Ba1 Ca2 Zn1 (#99) by r2SCAN -> field gradient Vzz (Zn) 0.24 ×10²¹ V/m², field gradient's asymmetry (Zn) 0.00
Ga6 La1 Pt1 (#123) by r2SCAN -> field gradient Vzz (Pt) 8.14 ×10²¹ V/m², field gradient's asymmetry (Pt) 0.00
UIrB3 (P63/mmc) by r2SCAN -> field gradient Vzz (Ir) 4.28 ×10²¹ V/m², field gradient's asymmetry (Ir) 0.00, quadrupole coupling size (Ir) 84.4 MHz, highest NQR line (Ir) 42.2 MHz, field gradient Vzz (B) -0.78 ×10²¹ V/m², field gradient's asymmetry (B) 0.85
Ag2 Cl8 Cu1 Rb3 (#12) by r2SCAN+U+rVV10 -> field gradient Vzz (Ag) -13.5 ×10²¹ V/m², field gradient's asymmetry (Ag) 0.09, field gradient Vzz (Cu) -8.81 ×10²¹ V/m², field gradient's asymmetry (Cu) 0.09, quadrupole coupling size (Cu) 46.9 MHz, highest NQR line (Cu) 23.5 MHz
Sr2AgAuBi2 (P-6m2) by r2SCAN+rVV10 -> field gradient Vzz (Au) 28.4 ×10²¹ V/m², field gradient's asymmetry (Au) 0.00, quadrupole coupling size (Au) 376 MHz, highest NQR line (Au) 188 MHz
Ag1 La5 Si2 (#140) by r2SCAN -> field gradient Vzz (Ag) -6.46 ×10²¹ V/m², field gradient's asymmetry (Ag) 0.00
Cu1 Ir2 La5 (#140) by r2SCAN -> field gradient Vzz (Ir) -10.7 ×10²¹ V/m², field gradient's asymmetry (Ir) 0.73, quadrupole coupling size (Ir) 211 MHz, highest NQR line (Ir) 115 MHz
F6 Hg1 I1 P1 (#1) by r2SCAN+rVV10 -> field gradient Vzz (Hg) -34.2 ×10²¹ V/m², field gradient's asymmetry (Hg) 0.35, quadrupole coupling size (Hg) 320 MHz, highest NQR line (Hg) 163 MHz
Cu2 Ga2 Ni2 Pt1 (#12) by r2SCAN -> field gradient Vzz (Pt) -15.9 ×10²¹ V/m², field gradient's asymmetry (Pt) 0.09
Al1 Au1 Mo1 Ti1 (#47) by r2SCAN -> field gradient Vzz (Au) 27.9 ×10²¹ V/m², field gradient's asymmetry (Au) 0.85, quadrupole coupling size (Au) 369 MHz, highest NQR line (Au) 205 MHz
TiPt2Zn2 (Cmmm) by r2SCAN -> field gradient Vzz (Pt) -16.1 ×10²¹ V/m², field gradient's asymmetry (Pt) 0.30
Mg4TaPt5 (P4/mmm) by r2SCAN -> field gradient Vzz (Ta) 3.71 ×10²¹ V/m², quadrupole coupling size (Ta) 284 MHz, highest NQR line (Ta) 60.9 MHz
Nb1 Pt1 Ru2 (#123) by r2SCAN -> field gradient Vzz (Nb) 0.21 ×10²¹ V/m², quadrupole coupling size (Nb) 1.66 MHz, highest NQR line (Nb) 0.276 MHz, field gradient Vzz (Ru) -1.50 ×10²¹ V/m², field gradient's asymmetry (Ru) 0.73
Ag1 Au1 Se1 (#4) by r2SCAN+rVV10 -> field gradient Vzz (Se) -8.62 ×10²¹ V/m²
Nb8 Pt1 (#139) by r2SCAN -> field gradient Vzz (Pt) 24.0 ×10²¹ V/m², field gradient's asymmetry (Pt) 0.00
Ag1 Al2 Au2 La1 (#164) by r2SCAN -> field gradient Vzz (Au) 6.77 ×10²¹ V/m², field gradient's asymmetry (Au) 0.00, quadrupole coupling size (Au) 89.6 MHz, highest NQR line (Au) 44.8 MHz
platinum ditelluride (#186) by r2SCAN+rVV10 -> field gradient Vzz (Pt) 8.82 ×10²¹ V/m², field gradient's asymmetry (Pt) 0.00
In1 S1 Sc3 (#62) by r2SCAN -> field gradient Vzz (In) 14.5 ×10²¹ V/m², field gradient's asymmetry (In) 0.31, quadrupole coupling size (In) 271 MHz, highest NQR line (In) 44.9 MHz, field gradient Vzz (S) 0.35 ×10²¹ V/m², field gradient's asymmetry (S) 0.52
Cs1 Ir1 O4 (#88) by r2SCAN -> field gradient Vzz (Ir) 2.45 ×10²¹ V/m², field gradient's asymmetry (Ir) 0.02
Ti4AuSnC2 (P-6m2) by r2SCAN -> field gradient Vzz (C) 0.13 ×10²¹ V/m²
Ca1 Pd1 Pt1 Y1 (#38) by r2SCAN -> field gradient Vzz (Pt) 16.7 ×10²¹ V/m², field gradient's asymmetry (Pt) 0.02
Au1 Ca1 Mg3 (#11) by r2SCAN -> field gradient Vzz (Au) -18.9 ×10²¹ V/m², field gradient's asymmetry (Au) 0.45
Au1 Ga1 La1 Ni3 (#10) by r2SCAN -> field gradient Vzz (Au) -24.4 ×10²¹ V/m², field gradient's asymmetry (Au) 0.78
Ag2 Ba5 Ir1 (#15) by r2SCAN -> field gradient Vzz (Ir) 6.22 ×10²¹ V/m², field gradient's asymmetry (Ir) 0.35, quadrupole coupling size (Ir) 123 MHz, highest NQR line (Ir) 62.6 MHz
LiGdAu2 (P63/mmc) by r2SCAN -> field gradient Vzz (Au) -5.90 ×10²¹ V/m², field gradient's asymmetry (Au) 0.14, quadrupole coupling size (Au) 78.0 MHz, highest NQR line (Au) 39.1 MHz
PtAu (R-3m) by r2SCAN -> field gradient Vzz (Pt) -6.58 ×10²¹ V/m², field gradient's asymmetry (Pt) 0.00, field gradient Vzz (Au) 0.61 ×10²¹ V/m², field gradient's asymmetry (Au) 0.00, quadrupole coupling size (Au) 8.00 MHz, highest NQR line (Au) 4.00 MHz
Ag1 Hg1 O5 Pu1 (#15) by r2SCAN -> field gradient Vzz (Hg) -60.1 ×10²¹ V/m², field gradient's asymmetry (Hg) 0.04, quadrupole coupling size (Hg) 562 MHz, highest NQR line (Hg) 281 MHz
Au1 K2 O6 Pu1 (#139) by r2SCAN+U -> field gradient Vzz (Au) 2.87 ×10²¹ V/m², field gradient's asymmetry (Au) 0.03
Bi3 Ca3 Pt2 (#63) by r2SCAN+rVV10 -> field gradient Vzz (Pt) 13.5 ×10²¹ V/m², field gradient's asymmetry (Pt) 0.33
Au1 Nb4 Ta4 (#139) by r2SCAN -> field gradient Vzz (Ta) -2.11 ×10²¹ V/m², field gradient's asymmetry (Ta) 0.41, quadrupole coupling size (Ta) 161 MHz, highest NQR line (Ta) 34.0 MHz
Au1 Ca6 N1 (#12) by r2SCAN+rVV10 -> field gradient Vzz (Au) 10.6 ×10²¹ V/m², field gradient's asymmetry (Au) 0.57, quadrupole coupling size (Au) 140 MHz, highest NQR line (Au) 73.6 MHz, field gradient Vzz (N) 0.36 ×10²¹ V/m², field gradient's asymmetry (N) 0.53
BaMg2PtGa (P4/mmm) by r2SCAN -> field gradient Vzz (Ba) -0.78 ×10²¹ V/m², field gradient's asymmetry (Ba) 0.00, quadrupole coupling size (Ba) 4.47 MHz, highest NQR line (Ba) 2.24 MHz, field gradient's asymmetry (Mg) 0.24